Calculated properties

[PBEsol+DMFT] BaLuCuAlO5 (P4mm), on the lattice of BaLuCuFeO5: largest paramagnetic-state d-shell local moment at long times = 0.763 μ_B, largest instantaneous d-shell moment m_inst = 0.912 μ_B